NbTa₁₅ (Cmmm, #65), Mo_Ta (site 2 of 7), 1 in 45
functional: PET-MAD-S 1.6 (machine-learned potential)
substitution energy: -0.4 eV

dipotassium cyanamide (K₂CN₂) (C2/m, #12), Ba_K, 1 in 14
functional: PET-OMAD-S (machine-learned potential)
substitution energy: -1.2 eV

CaP₂N₄ (Cc, #9), Mo_P (site 2 of 2), 1 in 8
functional: HSE06
substitution energy: 2.6 eV

ZnCu₂I₄ (I4̄2m, #121), Cd_Cu, 1 in 10
functional: r2SCAN+D3(BJ)-ATM
substitution energy: 0.8 eV

FeSi-type AlPd, Cu_Pd, 1 in 16
functional: r2SCAN
remark: doubtful
substitution energy: 1.1 eV

V₂ZnO₄ (I4₁/amd, #141), Cd_Zn, 1 in 4
functional: r2SCAN
remark: not the ground state
substitution energy: 1.0 eV

ZnHgSe₂ (P4̄m2, #115), Br_Se, 1 in 16
functional: HSE06
remark: doubtful: it includes the strain energy of another functional's geometry
substitution energy: 0.8 eV

Zn₆Cr (I4/mmm, #139), Cd_Zn (site 1 of 2), 1 in 24
functional: PBEsol
substitution energy: 0.5 eV

MnHf₄ (I4/m, #87), Zr_Hf, 1 in 20
functional: LDA
remark: doubtful: it includes the strain energy of another functional's geometry
substitution energy: 0.0 eV

Rh₂CuSe₄ (I4₁/amd, #141), Ti_Rh, 1 in 8
functional: PET-OMAD-S (machine-learned potential)
substitution energy: -2.4 eV

InRuBa₂O₆ (Fm3̄m, #225), Sn_In, 1 in 4
functional: LDA
remark: not the ground state; doubtful: it includes the strain energy of another functional's geometry
substitution energy: 0.0 eV

IrY₂Si (C2, #5), Ag_Ir, 1 in 7
functional: r2SCAN
substitution energy: 1.5 eV

Ga2TeS (Cm), Si substituting for Ga (site 1 of 6), 1 in 18
functional: r2SCAN+rVV10
remark: doubtful
substitution energy: 1.6 eV

gahnite (zinc aluminate), S_O, 1 in 16
functional: PBEsol
substitution energy: 4.6 eV

scheelite-type strontium molybdate(VI) (I4₁/a, #88), K_Sr, 1 in 8
functional: r2SCAN+D3(BJ)
substitution energy: 5.9 eV

Ti2GaC MAX phase (P63/mmc), Ge substituting for C, 1 in 8
functional: SevenNet-0 (machine-learned potential)
substitution energy: 3.5 eV

Zn₈Pd₄Y (C2/m, #12), Mg_Zn (12-fold site), 1 in 16
functional: HSE06
substitution energy: 0.0 eV

MgLiCsS₂ (C2/m, #12), Te_S (5-fold site), 1 in 12
functional: HSE06
remark: doubtful: it includes the strain energy of another functional's geometry
substitution energy: 1.3 eV

CuAg₂NiO₄ (P2/m, #10), Pt_Ni, 1 in 4
functional: vdW-DF
remark: doubtful: it includes the strain energy of another functional's geometry
substitution energy: 0.6 eV

β-B₃Si, Ge_B (site 4 of 4), 1 in 24
functional: PBEsol
substitution energy: 3.0 eV

Hg₃Cd₄MgS₈ (P3m1, #156), Sb_Hg (site 3 of 3), 1 in 9
functional: r2SCAN+D3(BJ)
substitution energy: 1.6 eV

Pd2Au5Zn (Pbam), Ga substituting for Au (site 3 of 3), 1 in 20
functional: r2SCAN
substitution energy: -0.8 eV

HfCaLi₂F₈ (I4̄, #82), O_F (next to 1 Hf and 1 Li), 1 in 32
functional: SevenNet-0 (machine-learned potential)
substitution energy: 3.6 eV

In₃Ni₂ (P3̄m1, #164), Nb_Ni, 1 in 12
functional: r2SCAN
remark: doubtful
substitution energy: 1.9 eV